Within r2SCAN+rVV10, ZrCl4 adsorbed on a full inhibitor layer of aniline (bound by aniline + OH* → C6H6N* + H2O; 4.2 per nm²) on amorphous HfO2 surface with an OH density of 6.7 nm⁻² (in-plane cell area 1.19 nm²) (remark: not checked against measurements; one patch of a glass that a learned potential made) is found to have a molecular adsorption energy (negative if bound) of -0.65 eV.